DFT results

## Mg at the (11-24)[1-100] symmetric tilt grain boundary in hcp Ru, substituting for Ru 2.6 Å from the boundary plane, one solute atom per 0.65 nm²
r²SCAN results
remark: this method missed its lab check
energy change on moving the solute from a substitutional site in bulk Ru to the segregation site: 0.05 eV

## Cl at the coincidence interface of Ru(0001) with bcc Ta(110), substituting on the most open Ru site, one solute atom per 0.76 nm², matched at 6:5 surface cells, rotated by 19.5°, Ta strained by 0.2% and -1.8%
r²SCAN results
remark: not checked against measurements; an idealized interface, with no sites tried inside the Ta
energy change on moving the solute from a substitutional site in bulk Ru to the segregation site: -1.58 eV

## S at the coincidence interface of Ru(0001) with two sheets of graphene, one solute atom per 0.82 nm², matched at 13:16 surface cells, rotated by 13.9°, graphene strained by -1% and -1%
r²SCAN+rVV10 results
remark: not checked against measurements; an idealized interface, with no sites tried inside the graphene
energy change on moving the solute from a substitutional site in bulk Ru to the most stable segregation site: -2.63 eV